Calculated properties

MACE-MPA-0 (machine-learned potential) predicts that InSn3 in Fm-3m (+0.8% uniaxial strain along [111]) has an energy relative to the unstrained cell of 0.185 meV/atom and a uniaxial stress, positive in tension of 0.265 GPa.
Stillinger-Weber (force field) gives Cd2SSe in R3m a volume of 26.2 Å³ per atom.
HSE06 gives BeY3PS4 in P-43m (on the lattice of BeSc3PS4) a calculated smallest direct gap of 2.446 eV.
vdW-DF2 predicts that MgZn3S2Se2 in P3m1 has an energy of formation of -1.13 eV per atom.